Computed values

AuPd₆Rh in P4/mmm; r2SCAN; interband ε2 (0.5 eV): 107; interband ε2 (0.75 eV): 96; interband ε2 (1 eV): 60; interband ε2 (1.25 eV): 39; interband ε2 (1.5 eV): 31; interband ε2 (2 eV): 20
FeNi2Cu in P4/mmm; r2SCAN; interband ε2 (3 eV): 12; interband ε2 (5 eV): 5.1
CuMn₂Sb₃ in P4̄m2; r2SCAN; interband ε2 (3 eV): 19; interband ε2 (5 eV): 8.7
Al₂CoTa₆ in P6̄2m; r2SCAN; interband ε2 (0.5 eV): 41; interband ε2 (0.75 eV): 39; interband ε2 (1 eV): 33; interband ε2 (1.25 eV): 31; interband ε2 (1.5 eV): 31; interband ε2 (2 eV): 22
hcp Ho in P63/mmc; r2SCAN; interband ε2 (0.5 eV): 26; interband ε2 (0.75 eV): 24; interband ε2 (1 eV): 25; interband ε2 (1.25 eV): 24; interband ε2 (1.5 eV): 22; interband ε2 (2 eV): 19
CmIr₂ in Fd3̄m; r2SCAN; interband ε2 (0.5 eV): 84; interband ε2 (0.75 eV): 76; interband ε2 (1 eV): 66; interband ε2 (1.25 eV): 47; interband ε2 (1.5 eV): 48; interband ε2 (2 eV): 36
In₃Au₂PtY₃ in P6̄2m; r2SCAN; interband ε2 (3 eV): 14; interband ε2 (5 eV): 7.2
PdPt3Ge4 in Pm; r2SCAN; interband ε2 (0.5 eV): 43; interband ε2 (0.75 eV): 41; interband ε2 (1 eV): 25; interband ε2 (1.25 eV): 19; interband ε2 (1.5 eV): 21; interband ε2 (2 eV): 21
chalcopyrite SnCdAs₂ in I4̄2d; r²SCAN+rVV10; interband ε2 (3 eV): 8.5; interband ε2 (5 eV): 12
ZnRu₄Zr₃ in P4/mmm; r2SCAN; interband ε2 (0.5 eV): 40; interband ε2 (0.75 eV): 22; interband ε2 (1 eV): 17; interband ε2 (1.25 eV): 19; interband ε2 (1.5 eV): 21; interband ε2 (2 eV): 23
CuRh₂Y₅ in I4/mcm; r2SCAN; interband ε2 (0.5 eV): 71; interband ε2 (0.75 eV): 50; interband ε2 (1 eV): 46; interband ε2 (1.25 eV): 30; interband ε2 (1.5 eV): 23; interband ε2 (2 eV): 18
Tb2Pd2In in P4/mbm; r2SCAN; interband ε2 (0.5 eV): 71; interband ε2 (0.75 eV): 70; interband ε2 (1 eV): 36; interband ε2 (1.25 eV): 23; interband ε2 (1.5 eV): 16; interband ε2 (2 eV): 14
Sn₄ZnCu₃Ca₂ in P4̄m2; r2SCAN; interband ε2 (0.5 eV): 49; interband ε2 (0.75 eV): 26; interband ε2 (1 eV): 17; interband ε2 (1.25 eV): 13; interband ε2 (1.5 eV): 16; interband ε2 (2 eV): 12
Ca5Mg3 in P4/mmm; r2SCAN; interband ε2 (0.5 eV): 43; interband ε2 (0.75 eV): 21; interband ε2 (1 eV): 19; interband ε2 (1.25 eV): 12; interband ε2 (1.5 eV): 7.4; interband ε2 (2 eV): 3.9
HfTe in Pnma; r2SCAN; interband ε2 (3 eV): 12; interband ε2 (5 eV): 12
PtRhFe in Cmcm; r2SCAN; interband ε2 (0.5 eV): 81; interband ε2 (0.75 eV): 63; interband ε2 (1 eV): 53; interband ε2 (1.25 eV): 50; interband ε2 (1.5 eV): 48; interband ε2 (2 eV): 34
Mn in I4̄3m; r2SCAN; interband ε2 (0.5 eV): 57; interband ε2 (0.75 eV): 49; interband ε2 (1 eV): 46; interband ε2 (1.25 eV): 37; interband ε2 (1.5 eV): 29; interband ε2 (2 eV): 18
IrCoTiSc in F4̄3m; r2SCAN; interband ε2 (3 eV): 18; interband ε2 (5 eV): 13
InZn₃Ag₄Ba₂ in P4̄m2; r2SCAN; interband ε2 (0.5 eV): 80; interband ε2 (0.75 eV): 53; interband ε2 (1 eV): 37; interband ε2 (1.25 eV): 30; interband ε2 (1.5 eV): 25; interband ε2 (2 eV): 17
InZn₂TiHf in Amm2; r2SCAN; interband ε2 (0.5 eV): 36; interband ε2 (0.75 eV): 38; interband ε2 (1 eV): 33; interband ε2 (1.25 eV): 28; interband ε2 (1.5 eV): 24; interband ε2 (2 eV): 20
La₃BaSe₄ in Cmmm; r²SCAN+rVV10; interband ε2 (0.5 eV): 10; interband ε2 (0.75 eV): 2.6; interband ε2 (1 eV): 1.5; interband ε2 (1.25 eV): 1.3; interband ε2 (1.5 eV): 1.9; interband ε2 (2 eV): 3.1
Nb10Sn7 in P-31m; r2SCAN; interband ε2 (0.5 eV): 83; interband ε2 (0.75 eV): 52; interband ε2 (1 eV): 40; interband ε2 (1.25 eV): 29; interband ε2 (1.5 eV): 24; interband ε2 (2 eV): 20
Zn₅Ag₄Nb in P4/mmm; r2SCAN; interband ε2 (0.5 eV): 92; interband ε2 (0.75 eV): 57; interband ε2 (1 eV): 29; interband ε2 (1.25 eV): 19; interband ε2 (1.5 eV): 16; interband ε2 (2 eV): 16
ZnIr₂V in P4/mmm; r2SCAN; interband ε2 (3 eV): 23; interband ε2 (5 eV): 9.6